Crystal, Space group, System, Method, Remark, D(E) averaged from about 0.2 eV below to about 0.2 eV above EF [states/eV per atom]
CuIn3, "P21/m, monoclinic", "(110)-oriented surface, 10.6 Å film", LDA, doubtful, 0.401